[r²SCAN+rVV10 with HSE06 band edges] tetragonal CuAlTe₂ (copper aluminum ditelluride) (I4̄2d, tetragonal), Teᵢ defect: emission FWHM at 300 K for hole capture in charge state -1 = 0.40 eV